| Compound | Symmetry | Theory | Result | observed |
|---|---|---|---|---|
| NiTa2S5 | Cmcm | r2SCAN+rVV10 | mass per unit volume 6.12 g/cm3; E_hull (compound itself excluded from the hull) 1 meV atom⁻¹; energy of cohesion 5.69 eV atom⁻¹ | - |
| RbVF3 | P63/mmc | PBE | mass per unit volume 3.75 g/cm3; energy of cohesion 4.53 eV atom⁻¹ | - |
| vacancy-ordered double perovskite Cs2SnI6 | - | r2SCAN+rVV10 | mass per unit volume 4.86 g/cm3; E_hull (compound itself excluded from the hull) -34 meV atom⁻¹; energy of cohesion 2.61 eV atom⁻¹ | - |
| LuMo2Si2 | I4/mmm | PBE | mass per unit volume 8.14 g/cm3; E_hull (compound itself excluded from the hull) 172 meV atom⁻¹; energy of cohesion 5.63 eV atom⁻¹; DOS at E_F 0.91 per eV per atom | - |
| Heusler Ni2ZrIn | Fm-3m | r2SCAN | mass per unit volume 8.72 g/cm3; energy of cohesion 4.79 eV atom⁻¹; DOS at E_F 0.80 per eV per atom | - |
| Rb2CoO3 | Cmcm | r2SCAN+U | mass per unit volume 3.87 g/cm3; E_hull (compound itself excluded from the hull) 26 meV atom⁻¹ | - |
| PdTa2Se6 | C2/m | PBE | mass per unit volume 6.75 g/cm3; E_hull (compound itself excluded from the hull) -16 meV atom⁻¹; energy of cohesion 4.67 eV atom⁻¹; DOS at E_F 0.16 per eV per atom | - |
| SiAs2 | P-3 | r2SCAN+rVV10 | mass per unit volume 4.44 g/cm3; energy of cohesion 3.64 eV atom⁻¹; DOS at E_F 0.145 per eV per atom | SiAs2 (Pbam): density = 4.3 g/cm³ |